Calculated properties

At the LAK on r2SCAN geometries level, an O atom (of a hydroxyl; neighbours Zn at 2.08 Å (which has 4 O), In at 2.22 Å (6 O), Zn at 2.26 Å (5 O); H at 0.969 Å; 0.97 Å from the defect) at interstitial H (charge -1; as a hydroxyl; nearest metals Zn at 2.4 Å, Zn at 2.5 Å, In at 2.6 Å, Zn at 3.0 Å and Ga at 3.4 Å) in a-InGaZnO₄ (remark: such values missed their lab check; a learned potential made the glass; metals trap two of the electrons, and in HSE06 such forms are almost never as stable as charge +1) shows a NQCC C_Q for ¹⁷O of -7.03 MHz and an asymmetry parameter η of the electric field gradient tensor of 0.50.